Calculated properties

the reaction Cu(P(CH3)3)(acac)* → Cu(acac)* + P(CH3)3* on Al-terminated θ-CuAl2(001) precovered with 2.7 CH3CH(CH2)CH3 per nm², 1.83 nm² cell, acac: acetylacetonate by r2SCAN+rVV10//rev-vdW-DF2 (remark: the same calculation in rev-vdW-DF2 missed its lab check on clean surfaces' barriers; the saddle has no imaginary mode on a rigid slab; the surface itself rearranges; the search may have missed a lower arrangement of the layer; the clean surface's value is doubtful; further bonds break past the saddle) → TS energy shift, covered minus clean surface, gas-referenced -0.02 eV
CHCOH* dissociation to CHCO* + H* on the RuAl(110) surface exposing both Al and Ru by harmonic transition-state theory on RPBE//rev-vdW-DF2 → log10 k_f(200 °C) in s⁻¹ 5.4, log10 k_f(300 °C) in s⁻¹ 6.8, log10 k_f(400 °C) in s⁻¹ 7.8, log10 of the site-normalized backward rate constant in s⁻¹ at unit coverages, 300 °C 3.2, reactive sticking coefficient at 300 °C (log10) 0.0
zinc-blende GaP [F-43m], Cu on Ga's site, net spin 2 μB at charge 0 and 1 μB at charge -1 by HISS + one-dimensional multiphonon theory with HSE06 coupling (remark: from an extrapolated curve; other routes probably dominate; such values missed their lab check badly, and real capture can be far faster) → σ_p(T = 300 K) for direct multiphonon capture of a hole at a defect of charge -1 8.3e-15 cm²
Al(CH3)3* + ZrBr4* → Al(CH3)3Br* + ZrBr3* on the Al-terminated (110) surface of D0₂₃ ZrAl3 by RPBE//rev-vdW-DF2 (remark: close to its periodic image, so may depend on the cell's size) → E_TS − E_IS, with the reactants adsorbed separately as the initial state 1.63 eV
aqueous Si-Si cleavage reaction between HF and the SiH2(SiH3)-SiH3 cluster model of silicon, explicit solvation by 6 further H2O, 1 mol dm⁻³ etchant, by an associative mechanism by B3LYP-D4/C-PCM (remark: this method missed its lab check) → Gibbs free energy increase at 25 °C between the two points that define the ωB97M-V barrier 125.3 kJ mol⁻¹
4H-SiC [P63mc], B on Si's site next to Cl on C's site, 4H polytype, charge +1, spin 1/2, on the hexagonal site of C and the quasi-cubic site of Si, about C1 symmetry, nucleus: B with 3 C at 1.64 to 1.65 Å, part of the defect, 3.96 Å from the atom with the most spin by HSE06 (remark: in a test radical the isotropic part was over 25% off the all-electron value) → a_iso(¹¹B) 2.48 MHz, dipolar hyperfine coupling T of ¹¹B (A∥ = a_iso + 2T) 1.43 MHz
α-cristobalite SiO2(101) surface with a single-silanol density of 4.9 nm⁻², reaction O-Fe(C5H5)* + H2O + H2O → O-Fe(OH)* + CpH + H2O (co-reactant's ligand exchange; following O-H* + FeCp2 → O-Fe(C5H5)* + CpH; the grafted Fe is bonded to one O and one OH of the surface), 1.63 nm² surface cell by r2SCAN+rVV10 → d(H–O) at the TS (bond formed) 1.00 Å, d(H–C) at the TS (bond formed) 1.35 Å, d(Fe–O) at the TS (bond formed) 1.90 Å, TS bond length of the shorter of the two O–H bonds that are cleaved 1.30 Å, R(O-H) in the transition-state geometry, longer of the two bonds broken 1.63 Å, TS bond length r(Fe–C), shortest of 5 bonds broken in the reaction 2.15 Å
MgO [Fm-3m], B on Mg's site next to Na on Mg's site, charge +1, spin 1/2, about C1 symmetry, nucleus: Mg with 6 O at 2.02 to 2.12 Å, 2.11 Å from the atom with the most spin by r2SCAN on HSE06 geometries → Voronoi spin population of the atom 0.002 electrons
a regular Si-Si bond with added 2 Cl near the interface of nitrided SiO2 on Si(001), 1.2 Å into the Si from interface 1 by r2SCAN (remark: one site in one model; a metastable level in HSE06; the passivant doesn't stay bonded at the defect; the same calculation in HSE06 missed its lab check) → E_t − E_v (-1/-2), Si 0.42 eV
zinc and germanium co-doped AlN, rocksalt phase, at 16.7% and 16.7% of the cation sites, respectively, no applied stress, one SQS realization with cell contents Al32Zn8Ge8N48 by r2SCAN (remark: not checked against measurements) → a 4.110 Å
amorphous In-Zn oxide (In:Zn = 1:3), O atom (neighbours Zn at 1.87 Å (which has 4 O), Zn at 1.92 Å (4 O), Zn at 1.96 Å (4 O); 3.88 Å from the defect) at an O vacancy holding one H (charge -1; as H on metal; the missing O was bonded to 1 In and 3 Zn; nearest metals In at 1.5 Å, Zn at 1.8 Å, Zn at 1.9 Å, Zn at 2.2 Å and In at 3.3 Å) by LAK ΔSCF on r2SCAN geometries (remark: not checked against measurements; a learned potential made the glass; it may ionize in a larger cell; metals trap two of the electrons, and in HSE06 such forms are almost never as stable as charge +1; without the cell's charged background, about 0.2 eV higher per unit of positive charge) → O 1s BE shift vs. mean O BE of the defect-free film -0.76 eV
single Sb adatom on bare Ti-terminated TiN(111) by transition-state theory on RPBE with rev-vdW-DF2's prefactor (remark: the same calculation in r2SCAN+rVV10 missed its lab check on barriers; the program warned about an electronic state; the slab's magnetism may be an artefact; only a scale, as the barrier is under 3 kT) → single-path hopping rate in the most favorable direction at 100 °C 6.9e+10 s⁻¹, single-path hopping rate in the most favorable direction at 250 °C 1.6e+11 s⁻¹, single-path hopping rate in the most favorable direction at 400 °C 2.5e+11 s⁻¹